First-principles data

We ran HSE on AlB3N3As [Pm] and found that its DOS within ~0.2 eV of E_F is 0.104 states/eV per atom.
We ran HSE on Mo3Ti [No. 71] and found that its DOS within ~0.2 eV of E_F is 0.448 states/eV per atom and its mean magnitude of the group velocity on the Fermi surface is 6.168 10⁵ m/s.
When AlNb3W2 [No. 123] (fixed V3W2Al cell) is calculated with LDA, the DOS within ~0.2 eV of E_F is 0.582 states/eV per atom.
We ran vdW-DF3-opt1 on PbGe7 [R3] and found that its DOS within ~0.2 eV of E_F is 0.286 states/eV per atom.
We ran BEEF-vdW on Mn2Sn2Y [No. 139] (remark: not the ground state) and found that its DOS within ~0.2 eV of E_F is 0.914 states/eV per atom, its spin polarisation in the vicinity of the Fermi level is -45.03 % and its largest local spin magnetic moment μ_spin is 3.482 Bohr magnetons.
We ran HSE03 on Ni2Ga2Sn [P-3m1] (-4.5% biaxial strain in the (0001) plane) and found that its DOS within ~0.2 eV of E_F is 0.234 states/eV per atom, its elastic strain energy is 46.36 meV per atom and its ⟨σ_∥⟩ (tension positive) is -10.27 GPa.
When IrTiYZn [No. 216] (fixed YScIrZn cell) is calculated with r²SCAN, the DOS within ~0.2 eV of E_F is 0.681 states/eV per atom, the mean magnitude of the group velocity on the Fermi surface is 2.769 10⁵ m/s, the ħω_p (directional average) is 2.759 eV and the bulk resistivity × MFP, directional mean is 20.66 10⁻¹⁶ Ω m².
We ran HSE12+SOC on AuNi2W [No. 123] and found that its DOS within ~0.2 eV of E_F is 0.325 states/eV per atom and its mean magnitude of the group velocity on the Fermi surface is 7.024 10⁵ m/s.
When CdCu4Nb [No. 216] is calculated with PBEsol+SOC, the DOS within ~0.2 eV of E_F is 0.917 states/eV per atom.
When Ta2VMnCo2 [C2/m] is calculated with r²SCAN (remark: doubtful), the DOS within ~0.2 eV of E_F is 0.880 states/eV per atom, the spin polarisation in the vicinity of the Fermi level is -1.38 % and the largest local spin magnetic moment μ_spin is 2.312 Bohr magnetons.
When Hf2NZn [No. 166] (+1.2% equibiaxial strain in (0001)) is calculated with MS-B86bl, the DOS within ~0.2 eV of E_F is 0.379 states/eV per atom, the elastic strain energy is 3.505 meV per atom and the ⟨σ_∥⟩ (tension positive) is 3.211 GPa.
We ran r²SCAN on Al7Ca2Cd [No. 99] and found that its DOS within ~0.2 eV of E_F is 0.200 states/eV per atom.
We ran HISS on AlGaPtRu [No. 216] and found that its DOS within ~0.2 eV of E_F is 0.214 states/eV per atom, its mean magnitude of the group velocity on the Fermi surface is 5.203 10⁵ m/s, its shear modulus (VRH average) is 102.0 GPa, its Young's modulus (Voigt–Reuss–Hill average) is 267.5 GPa, its elastic stiffness coefficient c11 is 352.1 GPa and its elastic stiffness coefficient c12 is 177.4 GPa.
We ran HSE on CaF2-type Al2Pt (-1.2% axial strain in the [111] direction) and found that its DOS within ~0.2 eV of E_F is 0.335 states/eV per atom, its mean magnitude of the group velocity on the Fermi surface is 11.72 10⁵ m/s, its elastic strain energy is 1.512 meV per atom and its σ (uniaxial, tension positive) is -2.199 GPa.
When CaGe2Ni2 [No. 139] is calculated with optB88-vdW, the DOS within ~0.2 eV of E_F is 0.617 states/eV per atom.
When MoSi2-type AlAu2 [No. 139] is calculated with WC, the DOS within ~0.2 eV of E_F is 0.239 states/eV per atom and the mean magnitude of the group velocity on the Fermi surface is 11.56 10⁵ m/s.
When CaFe2Si2 [No. 139] (+1% axial strain in the [100] direction) is calculated with GGA-PBEsol, the DOS within ~0.2 eV of E_F is 0.848 states/eV per atom, the spin polarisation in the vicinity of the Fermi level is -42.06 %, the largest local spin magnetic moment μ_spin is 0.692 Bohr magnetons, the elastic strain energy is 0.876 meV per atom and the σ (uniaxial, tension positive) is 1.646 GPa.
We ran SOGGA on MgSnZn3O5 [Imm2] and found that its DOS within ~0.2 eV of E_F is 0.043 states/eV per atom.
We ran HSE12+SOC on Pd5InP [P4/mmm] (on the lattice of Ni5InP) and found that its DOS within ~0.2 eV of E_F is 0.091 states/eV per atom.
We ran r²SCAN+rVV10 on TaNiRhZn [I-4m2] (on the lattice of TaIrRhZn) and found that its DOS within ~0.2 eV of E_F is 0.681 states/eV per atom, its mean magnitude of the group velocity on the Fermi surface is 2.276 10⁵ m/s and its largest local spin magnetic moment μ_spin is 0.000 Bohr magnetons.
When HfPt3Zn3Zr2 [No. 38] is calculated with BEEF-vdW, the DOS within ~0.2 eV of E_F is 0.644 states/eV per atom.
We ran r²SCAN+SOC on V3Zn4 [No. 191] and found that its DOS within ~0.2 eV of E_F is 0.619 states/eV per atom.
We ran r²SCAN on La2Pt2O3N [Fmmm] and found that its DOS within ~0.2 eV of E_F is 0.199 states/eV per atom.
We ran BEEF-vdW on AgGe2Mg4Pt [No. 187] and found that its DOS within ~0.2 eV of E_F is 0.372 states/eV per atom.
When body-centered tetragonal In is calculated with mBEEF, the DOS within ~0.2 eV of E_F is 0.393 states/eV per atom and the mean magnitude of the group velocity on the Fermi surface is 16.85 10⁵ m/s.
When ZrMoSe3Te [P3m1] is calculated with r²SCAN+rVV10, the DOS within ~0.2 eV of E_F is 0.341 states/eV per atom.
We ran GGA-PBEsol on Ti [No. 72] and found that its DOS within ~0.2 eV of E_F is 1.151 states/eV per atom.
When Ca2Rh3 [No. 71] is calculated with WC, the DOS within ~0.2 eV of E_F is 1.207 states/eV per atom, the spin polarisation in the vicinity of the Fermi level is -12.56 % and the largest local spin magnetic moment μ_spin is 0.249 Bohr magnetons.
We ran AM05 on Au3PdTa2 [No. 99] and found that its DOS within ~0.2 eV of E_F is 0.623 states/eV per atom.
When Sc2AlHg [Fm-3m] (on the lattice of Sc2AlIn) is calculated with GGA-PBEsol, the DOS within ~0.2 eV of E_F is 0.875 states/eV per atom and the mean magnitude of the group velocity on the Fermi surface is 2.643 10⁵ m/s.
We ran HSE12s on Cu3ZnGa2 [P4/mmm] and found that its DOS within ~0.2 eV of E_F is 0.194 states/eV per atom.
When LiMgPtSn [F-43m] is calculated with OFR2, the DOS within ~0.2 eV of E_F is 0.270 states/eV per atom and the mean magnitude of the group velocity on the Fermi surface is 9.699 10⁵ m/s.